DFT results

orthorhombic Fe2LuSiC in Cmcm / DFT (r2SCAN) / largest atomic moment 1.73 μB / magnetisation 0.00 T / size of the spin polarisation at Fermi level 0.00 % / lead of parallel spins over the best other order -99 meV per magnetic atom
tetragonal Ba2Tl2GeSe5 in I4/m / DFT (r2SCAN) / density 6.07 g/cm³ / energy above competing phases 44 meV/atom / cohesive energy 3.68 eV/atom
rhombohedral V2Fe4SrO12 in R3m / r2SCAN+U / bulk modulus 135 GPa
rhombohedral IrNi3O6 in R3 / hybrid DFT (HSE06) / formation energy -1.07 eV/atom
rhombohedral Al4LaSi3 in R-3 / DFT (r2SCAN) / formation energy -0.18 eV/atom
orthorhombic Bi2VLu in Cmcm / r2SCAN+rVV10 / formation energy -0.42 eV/atom
tetragonal Zn2NiMnHfGe4 in P-4m2 / DFT (r2SCAN) / density 8.01 g/cm³ / energy above competing phases 114 meV/atom / cohesive energy 3.83 eV/atom / states at Fermi level 0.36 per eV per atom
Ag12CuAu3Te6S2 in R32 / hybrid DFT (HSE06) / calculated band gap 0.76 eV